Calculated properties

Crystal & System & Method & Remark & Result \\
\hline
(101) surface of α-cristobalite SiO2 with 4.9 Q³ silanols/nm² & band of the bend of CH bonded to two C and Hf (mixed with the C-C stretch of CH bonded to two C and Hf; the 4th highest in wavenumber of 6 such; 2 modes per cell) at the reacting site after the step O-Hf(C5H5)(NMe2)2* → O-HfH(C5H5)(NMe2)* + MeN=CH2 (earlier: HfCp(NMe2)3 binds at O-H and loses NMe2 as HNMe2), slab model with a cell area of 1.6 nm² & DFT (PBEsol) & not checked against measurements; the product may have lower forms; rough, from few k-points & IR intensity per cell summed over both in-plane directions 21 km/mol \\
H/Si(110) (H-capped everywhere but the reacting site) & band of the Si-H stretch of SiH bonded to three Si (2 modes per cell) at the reacting site after the step SiH3Cl(g) → SiH3* + Cl* (at two bonded surface atoms (bare Si and bare Si)), slab model with a cell area of 1.3 nm² & r2SCAN+rVV10 & not checked against measurements; this method's intensities are noisy on Si and Ge, and weak ones by twofold or more; the product may have lower forms & IR band intensity per simulation cell (electric field along the surface normal) 12 km/mol \\